- KRb₃Li₄Te₄ in I4mm, No. 107, biaxially strained by -1.5% in the (001) plane, cell otherwise fixed: N12 me* 0.23 mₑ
- In3Al3P4As2 in P3m1, +2% biaxial strain in the (0001) plane: AM05 me* 0.09 mₑ
- C₁₀H₁₂N₂O₈Se₂ in P1̄, No. 2, lattice parameters set to C₁₀H₁₂N₂O₈S₂ values: r2SCAN+D3(BJ) (remark: doubtful) me* 3.24 mₑ
- HfFe₂Ge in Fm3̄m, No. 225: r2SCAN+SOC (remark: doubtful) me* 1.24 mₑ
- PrSeCl in P4/nmm, No. 129: DFT (r2SCAN) (remark: doubtful) me* 3.66 mₑ
- Ag₃NbO₄ in I4̄2m, No. 121: mBJ me* 0.65 mₑ
- silicon carbide in P3m1, No. 156, +2% [11̄00] uniaxial strain: DFT-PBEsol me* 0.35 mₑ [observed: unstrained SiC (alpha, wurtzite, P63mc): electron mass = 0.6 m_e (300 K)]
- strontium sulfite in P2₁/m, No. 11: TPSS me* 1.01 mₑ
- MgZn₂SeTe₂ in P3m1, No. 156: DFT-PBEsol me* 0.10 mₑ
- Ge3Si3C8 in R3m: DFT-PBEsol (remark: doubtful) me* 0.31 mₑ
- germanium dioxide in I4/m, No. 87: DFT (r2SCAN) me* 0.34 mₑ
- CsRbBr₂F₄ in R3̄m, No. 166: DFT (r2SCAN) me* 1.65 mₑ
- GaSCl in Amm2, -0.75% biaxial strain in the (001) plane: rev-vdW-DF2 me* 0.30 mₑ
- InAlPAs in P3m1, No. 156: BLYP me* 0.04 mₑ
- C₃H₈ClNO₄ in P2₁/c, No. 14, pressure: 2 GPa: rVV10 me* 1.56 mₑ
- ordered ZnSe₀.₂Te₀.₈ in Cm, No. 8, [001] axis strained by +3%, remaining dimensions unchanged: DFT (LDA) me* 0.07 mₑ
- Sc3InAlN5 in R3m: LAK me* 0.52 mₑ
- LaYSiN₂O₂ in P3m1, No. 156, lattice parameters set to LaYCN₂O₂ values: hybrid DFT (HSE06) me* 0.48 mₑ
- C7H7NO2S4 in P21/c, at 1 GPa: r2SCAN+D3(BJ) (remark: doubtful) me* 3.23 mₑ
- SrZnO2 in R-3m: r2SCAN+D3(BJ) me* 0.54 mₑ
- tantalum pentoxide in Pmma, No. 51: DFT-PBEsol me* 0.54 mₑ
- C₂H₆Cl₅TaTe in Cmc2₁, No. 36: r2SCAN+D3(BJ) (remark: doubtful) me* 5.14 mₑ
- BeCd₃SeTe₃ in Amm2, No. 38: DFT (r2SCAN) me* 0.12 mₑ
- chalcopyrite zinc germanium phosphide, (110)-plane biaxial strain: -1%: DFT (r2SCAN) me* 0.36 mₑ